| compound | space group | system | method | remark | computed electronic band gap [eV] | experiment |
|---|---|---|---|---|---|---|
| Sc2Se3 | P21/m, No. 11 | (010) face, 9.5 Å film | LDA | - | 1.26 | bulk Sc2Se3 (Fddd): band gap = 2.13 eV |
| AgYSe2 | P212121, No. 19 | - | GGA-PBEsol | - | 1.02 | - |
| WMoLu2N6 | R3, No. 146 | - | mBJ | - | 1.98 | - |
| SnPb2S3 | - | (100) slab, about 8 Å thick ({110} on the underlying cubic axes), with Hg for the outermost Pb | vdW-DF-cx | - | 0.48 | - |
| ZnCaSrP2 | Cmc21, No. 36 | - | rev-vdW-DF2 | - | 0.86 | - |
| Mg4Se2IBr3 | Cm, No. 8 | - | HSE06+D3(BJ) | - | 3.79 | - |
| Al2Ni4Si5Ge | P1, No. 1 | - | HSE | - | 0.00 | - |
| AuPtHf2 | P21/m, No. 11 | (001) face, 12.6 Å film | r²SCAN | - | 0.00 | - |
| Ba3Cu2Si4 | C2/m | - | HISS+SOC | - | 0.00 | - |
| GaAl2Li3O6 | Cm, No. 8 | - | LDA | - | 1.44 | - |
| NiCa4S6 | R-3c, No. 167 | - | optPBE-vdW | - | 0.44 | - |
| In3La4 | R-3, No. 148 | (10-10) face, 8.4 Å film | HSEsol | - | 0.00 | - |
| FeMn | P-6m2, No. 187 | (11-20) face, 4.9 Å film | GGA-PBEsol | doubtful | 0.00 | - |
| Sc2In3 | P4/m | (110) surface, 10.0 Å film | HSE | - | 0.00 | - |
| AgHS | Aem2, No. 39 | - | HSE06+D3 | - | 3.00 | - |
| SnPb4SSe4 | R3m, No. 160 | (11-20) face, 8.5 Å film | HSE | - | 1.56 | - |